Calculated properties

DFT (LDA) gives a 2D form of Ge2RhVTe6 [R3] (2 monolayers) a density of states within about 0.2 eV of the Fermi level of 0.512 states/eV per atom, a spin polarisation near the Fermi level of 94.15 % and a largest spin moment on one atom of 1.814 μB.